DFT results

| formula | space group | method | remark | bulk modulus B [GPa] | experiment |
|---|---|---|---|---|---|
| rock-salt VN | Fm-3m | MACE-MPA-0 (machine-learned potential) | - | 290 | VN (B1, Fm-3m): bulk modulus = 268 GPa (film on MgO substrate, may not reflect bulk value) |
| MgGeAs₂ | Pna2₁ | PET-OMat-S (machine-learned potential) | - | 51 | - |
| Ge₁₁Si | Cm | GFN1-xTB (tight binding) | - | 68 | - |
| GeSi₁₁ | R3 | DFT-r2SCAN | - | 95 | - |
| Ta₂WTiSi₄ | Pmm2 | PET-OMAD-S (machine-learned potential) | - | 182 | - |
| InAl2As3 | P3m1 | DFT-r2SCAN | - | 69 | - |
| ordered AlP₀.₂₅As₀.₂₅Sb₀.₅ | Ama2 | MACE-MPA-0 (machine-learned potential) | - | 66 | - |
| SnSi7 | P-43m | PET-OMat-S (machine-learned potential) | - | 78 | - |
| Mo₂Co | Fm-3m | EAM (force field) | doubtful: the cell is unstable against strain in DFT | 160 | - |
| CdSe | P63/mmc | revPBE+D3(BJ) | - | 69 | CdSe (P63mc): bulk modulus = 53 GPa |
| RuCoNiSi6 | P3m1 | PET-OMat-S (machine-learned potential) | - | 151 | - |
| Hg8S4Te3Se | P3m1 | Stillinger-Weber (force field) | - | 53 | - |
| zinc-blende InN | - | GFN1-xTB (tight binding) | - | 78 | InN (wurtzite, P63mc): bulk modulus = 139 GPa (from measured elastic constants) |
| Ni | - | DFT-r2SCAN | - | 216 | bulk modulus = 177.3 GPa (soft) |
| ordered InP₀.₂As₀.₈ | I-4m2 | MACE-MPA-0 (machine-learned potential) | - | 56 | - |
| BiSbSeTe2 | P21/m | PBE+D3(BJ) | - | 36 | - |